DFT results

Within scalar-relativistic PBE0, the Tc–Tl pair (neutral atoms, isolated) (lowest potential curve found, separated-atom asymptote set to zero) (remark: not checked against measurements; lacks spin-orbit coupling, which matters here) is found to have an interatomic potential at 1.8 Å of 9.613 eV, an interatomic potential at 2 Å of 2.851 eV, an interatomic potential at 2.2 Å of 0.006 eV and an interatomic potential at 2.4 Å of -1.015 eV. an isolated pair of neutral Li and C atoms (lowest electronic state found, relative to the separate atoms) was studied in scalar-relativistic PBE0 (remark: not checked against measurements), where its interatomic potential at 0.25 Å equals 341.9 eV, its interatomic potential at 0.3 Å equals 230.8 eV, its interatomic potential at 0.35 Å equals 159.8 eV, its interatomic potential at 0.4 Å equals 113.3 eV, its interatomic potential at 0.45 Å equals 82.20 eV and its interatomic potential at 0.5 Å equals 61.01 eV. the Mn–Nb pair (neutral atoms, isolated) (lowest potential curve found, separated-atom asymptote set to zero) was studied in scalar-relativistic CCSD(T) (remark: not checked against measurements; less sure, as one determinant describes the pair poorly), where its interatomic potential at 1.1 Å equals 53.54 eV, its interatomic potential at 1.2 Å equals 29.53 eV, its interatomic potential at 1.3 Å equals 15.16 eV, its interatomic potential at 1.4 Å equals 6.762 eV, its interatomic potential at 1.5 Å equals 2.263 eV and its interatomic potential at 1.6 Å equals 0.260 eV. Within scalar-relativistic LDA, an isolated pair of neutral Mn and Pt atoms (lowest electronic state found, relative to the separate atoms) (remark: not checked against measurements) is found to have an interatomic potential at 0.7 Å of 719.8 eV, an interatomic potential at 0.8 Å of 407.1 eV and an interatomic potential at 0.9 Å of 237.9 eV.